## rhombohedral Y2Al2C3 in No. 166, temperature: 300
Boltzmann equation in PET-MAD, on a structure that the potential relaxed and DFT didn't results
remark: without scattering by electrons
MLIP-BTE κl ∥ b at 300 K: 22.56 W/mK
κph ∥ c (300 K, BTE, ML potential): 11.98 W/mK

## trigonal HfAl4C4 in No. 164, temperature: 300
Boltzmann equation in PET-MAD, on a structure that the potential relaxed and DFT didn't results
remark: without scattering by electrons
MLIP-BTE κl ∥ b at 300 K: 32.55 W/mK
κph ∥ c (300 K, BTE, ML potential): 7.49 W/mK